Calculated properties

Task: estimate the r2SCAN+rVV10 result for the band of the Si-O stretch of OH bonded to Si (mixed with the motion of the slab's own bonds; 4 modes per cell) at the reacting site before the step O-H* + SiMe3(NC4H8) → O-SiMe2(NC4H8)* + CH4 on a-SiO2 with 4.1 surface OH sites per nm² (1.5 nm² cell) (remark: one small patch, and a learned potential made the glass).
Answer: mean bond length ⟨r⟩ of the stretching bonds 1.618 Å, longitudinal interatomic force constant (Cartesian IFC) of the bond 28.2 eV/Å² and relative contribution of the named vibration to the band 79 %